With r2SCAN + T-matrix and Boltzmann transport, we obtain for the B interstitial (B_i) in 4H-SiC (4H phase, 1 × 10^20 cm^-3 of defects with charge +1, ignoring scattering by free carriers, mean over crystal directions) (remark: this method missed its lab check on dopants that give free carriers; the defect's scattering is probably a little low) a phonon thermal conductivity at 200 K of 523 W/m-K, a phonon thermal conductivity at 400 K of 184 W/m-K and a phonon thermal conductivity at 600 K of 117 W/m-K.
Calculations on V on Al's site in wurtzite AlN (space group P63mc) (neutral, 2 unpaired electrons, 1e20 defects/cm³, averaged over directions) with HSE06 (partly with r2SCAN force constants) + T-matrix and Boltzmann transport (remark: the same calculation in r2SCAN missed its lab check; leaves out scattering by the defect's spin or reorientation) yield a phonon thermal conductivity at 200 K of 309 W/m-K, a phonon thermal conductivity at 400 K of 144 W/m-K and a phonon thermal conductivity at 600 K of 96.6 W/m-K.
Calculations on Be replacing Zn (Be_Zn) in zinc-blende ZnSe (space group F-43m) (neutral charge state, defect density 1×10²⁰ cm⁻³) with r2SCAN + T-matrix and Boltzmann transport (remark: this method missed its lab check; a lower structure may have been missed; this charge state may not be the stable one) yield a phonon thermal conductivity at 200 K of 23.5 W/m-K, a phonon thermal conductivity at 400 K of 11.4 W/m-K and a phonon thermal conductivity at 600 K of 7.29 W/m-K.
Calculations on Al replacing B (Al_B) in zinc-blende BAs (neutral charge state, defect density 1×10²⁰ cm⁻³) with r2SCAN + T-matrix and Boltzmann transport (remark: this method missed its lab check) yield a phonon thermal conductivity at 200 K of 262 W/m-K, a phonon thermal conductivity at 400 K of 160 W/m-K and a phonon thermal conductivity at 600 K of 123 W/m-K.
Calculations on C replacing B (C_B) in zinc-blende BP (space group F-43m) (1 × 10²⁰ cm⁻³ neutral defects, each with 1 unpaired spin) with HSE06 (partly with r2SCAN force constants) + T-matrix and Boltzmann transport (remark: the same calculation in r2SCAN missed its lab check; leaves out scattering by the defect's spin or reorientation; from a small supercell, whose images affect the defect strongly) yield a phonon thermal conductivity at 200 K of 812 W/m-K, a phonon thermal conductivity at 400 K of 316 W/m-K and a phonon thermal conductivity at 600 K of 196 W/m-K.
With HSE06 (partly with r2SCAN force constants) + T-matrix and Boltzmann transport, we obtain for Rh on a lattice site (Rh_Ge) in diamond-cubic Ge (net charge -1 per defect, number density 1 x 10^20/cm^3, scattering by free charge carriers excluded) (remark: the same calculation in r2SCAN missed its lab check on dopants that give free carriers; rough, as its electronic state depends on the k-points; rough, as an atom is too loosely held to be harmonic; the force constants are rough) a phonon thermal conductivity at 200 K of 25.2 W/m-K, a phonon thermal conductivity at 400 K of 17.7 W/m-K and a phonon thermal conductivity at 600 K of 13.7 W/m-K.
Calculations on the C interstitial (C_i) in corundum (Al2O3) (q = +4, defect density 1×10²⁰ cm⁻³, without phonon-carrier scattering, orientational average) with HSE06 (partly with r2SCAN force constants) + T-matrix and Boltzmann transport (remark: the same calculation in r2SCAN missed its lab check on dopants that give free carriers; the defect's scattering is probably a little low) yield a phonon thermal conductivity at 200 K of 46.6 W/m-K, a phonon thermal conductivity at 400 K of 20.5 W/m-K and a phonon thermal conductivity at 600 K of 14.1 W/m-K.
Calculations on O on Ge's site in zinc-blende GeSi (space group F-43m) (ordered model, neutral, O relaxed off the site, like an interstitial beside a vacancy, 1e20 defects/cm³) with HSE06 (partly with r2SCAN force constants) + T-matrix and Boltzmann transport (remark: the same calculation in r2SCAN missed its lab check; from a small supercell, whose images affect the defect strongly; the real, disordered material conducts heat much less well) yield a phonon thermal conductivity at 200 K of 46.9 W/m-K, a phonon thermal conductivity at 400 K of 28.4 W/m-K and a phonon thermal conductivity at 600 K of 22.1 W/m-K.
With r2SCAN + T-matrix and Boltzmann transport, we obtain for Ge replacing Ga (Ge_Ga) in GaSb-I (net charge +1 per defect, number density 1 x 10^20/cm^3, scattering by free charge carriers excluded) (remark: this method missed its lab check on dopants that give free carriers; the defect's scattering is probably a little low; the change in the bonds probably reaches beyond the atoms calculated) a phonon thermal conductivity at 200 K of 54.5 W/m-K, a phonon thermal conductivity at 400 K of 24.5 W/m-K and a phonon thermal conductivity at 600 K of 14.9 W/m-K.
With r2SCAN + T-matrix and Boltzmann transport, we obtain for Ni on a lattice site (Ni_Si) in diamond cubic Si (space group Fd-3m) (neutral charge state, defect density 1×10²⁰ cm⁻³) (remark: this method missed its lab check; the change in the bonds probably reaches beyond the atoms calculated; rough, as its electronic state depends on the k-points; rough, as an atom is too loosely held to be harmonic) a phonon thermal conductivity at 200 K of 45.6 W/m-K, a phonon thermal conductivity at 400 K of 32.6 W/m-K and a phonon thermal conductivity at 600 K of 25.8 W/m-K.
Calculations on Zr replacing Ga (Zr_Ga) in GaInZnO4 (space group R3m) (modeled as ordered, 1 x 10^20 defects per cm^3 of charge +1, ignoring phonon scattering by free carriers, mean over all directions) with r2SCAN + T-matrix and Boltzmann transport (remark: this method missed its lab check on dopants that give free carriers; the defect's scattering is probably a little low; the real, disordered material conducts heat much less well) yield a phonon thermal conductivity at 200 K of 40.0 W/m-K, a phonon thermal conductivity at 400 K of 16.5 W/m-K and a phonon thermal conductivity at 600 K of 10.5 W/m-K.
Calculations on C (space group Fd-3m) with PBEsol (partly with r2SCAN force constants) + Boltzmann transport (3- and 4-phonon and isotope scattering) (remark: only informally compared with measurements) yield a phonon thermal conductivity at 200 K of 5090 W/m-K, a phonon thermal conductivity at 300 K of 2320 W/m-K, a phonon thermal conductivity at 400 K of 1550 W/m-K and a phonon thermal conductivity at 600 K of 955 W/m-K. Experiment gives it a thermal conductivity of 19.5 W/(cm K), or 1950 W/(m K) (diamond, 300 K).
Calculations on a vacant Mg lattice site in B1 MgO (net charge -2 per defect, number density 1 x 10^20/cm^3, scattering by free charge carriers excluded) with PBEsol (partly with r2SCAN force constants) + T-matrix and Boltzmann transport (remark: the same calculation in r2SCAN missed its lab check on dopants that give free carriers; the defect's scattering is probably a little low; the change in the bonds probably reaches beyond the atoms calculated; a lower structure may have been missed; this charge state may not be the stable one) yield a phonon thermal conductivity at 200 K of 61.9 W/m-K, a phonon thermal conductivity at 400 K of 31.8 W/m-K and a phonon thermal conductivity at 600 K of 21.1 W/m-K.
With r2SCAN + T-matrix and Boltzmann transport, we obtain for Ca replacing Ga (Ca_Ga) in wurtzite GaN (q = -1, defect density 1×10²⁰ cm⁻³, without phonon-carrier scattering, orientational average) (remark: this method missed its lab check on dopants that give free carriers; the defect's scattering is probably a little low) a phonon thermal conductivity at 200 K of 186 W/m-K, a phonon thermal conductivity at 400 K of 105 W/m-K and a phonon thermal conductivity at 600 K of 75.1 W/m-K.
With HSE06 (partly with r2SCAN force constants) + T-matrix and Boltzmann transport, we obtain for P on Al's site in AlSb (space group F-43m) (neutral, 1e20 defects/cm³) (remark: the same calculation in r2SCAN missed its lab check; from a small supercell, whose images affect the defect strongly) a phonon thermal conductivity at 200 K of 22.9 W/m-K, a phonon thermal conductivity at 400 K of 15.4 W/m-K and a phonon thermal conductivity at 600 K of 11.6 W/m-K.
Calculations on N replacing As (N_As) in zinc-blende GaAs (neutral charge state, defect density 1×10²⁰ cm⁻³) with PBEsol (partly with r2SCAN force constants) + T-matrix and Boltzmann transport (remark: the same calculation in r2SCAN missed its lab check) yield a phonon thermal conductivity at 200 K of 41.0 W/m-K, a phonon thermal conductivity at 400 K of 20.8 W/m-K and a phonon thermal conductivity at 600 K of 13.7 W/m-K.
With HSE06 (partly with r2SCAN force constants) + T-matrix and Boltzmann transport, we obtain for the Zn interstitial (Zn_i) in bixbyite In2O3 (space group Ia-3) (net charge +2 per defect, number density 1 x 10^20/cm^3, scattering by free charge carriers excluded) (remark: the same calculation in r2SCAN missed its lab check on dopants that give free carriers; the defect's scattering is probably a little low) a phonon thermal conductivity at 200 K of 12.8 W/m-K, a phonon thermal conductivity at 400 K of 6.99 W/m-K and a phonon thermal conductivity at 600 K of 5.11 W/m-K.
With r2SCAN + T-matrix and Boltzmann transport, we obtain for the H interstitial (H_i) in zinc-blende GaP (space group F-43m) (net charge -1 per defect, number density 1 x 10^20/cm^3, scattering by free charge carriers excluded) (remark: this method missed its lab check on dopants that give free carriers; the defect's scattering is probably a little low; may not be converged in the phonon mesh) a phonon thermal conductivity at 200 K of 55.4 W/m-K, a phonon thermal conductivity at 400 K of 29.8 W/m-K and a phonon thermal conductivity at 600 K of 21.0 W/m-K.
With PBEsol (partly with r2SCAN force constants) + T-matrix and Boltzmann transport, we obtain for Li replacing In (Li_In) in ZB InP (net charge -2 per defect, number density 1 x 10^20/cm^3, scattering by free charge carriers excluded) (remark: the same calculation in r2SCAN missed its lab check on dopants that give free carriers; the defect's scattering is probably a little low; the change in the bonds probably reaches beyond the atoms calculated) a phonon thermal conductivity at 200 K of 25.9 W/m-K, a phonon thermal conductivity at 400 K of 15.0 W/m-K and a phonon thermal conductivity at 600 K of 10.5 W/m-K.
Calculations on Zn replacing Si (Zn_Si) in beta-Si3N4 (q = -2, defect density 1×10²⁰ cm⁻³, without phonon-carrier scattering, orientational average) with r2SCAN + T-matrix and Boltzmann transport (remark: this method missed its lab check on dopants that give free carriers; the defect's scattering is probably a little low; may not be converged in the phonon mesh; this method makes the pure crystal's conductivity far too high) yield a phonon thermal conductivity at 200 K of 113 W/m-K, a phonon thermal conductivity at 400 K of 61.8 W/m-K and a phonon thermal conductivity at 600 K of 44.9 W/m-K.